Simulation summary

Ti3Ir2PdGaAl2 (Amm2)
functional: DFT (r2SCAN)
NN Pd–Al separation: 2.52 Å
NN Pd–Ga separation: 2.55 Å
NN Ir–Al separation: 2.61 Å
NN Ti–Ir separation: 2.67 Å

Rh2FeAl (P4/mmm)
functional: DFT (r2SCAN)
density of electronic states at εF: 0.38 per eV per atom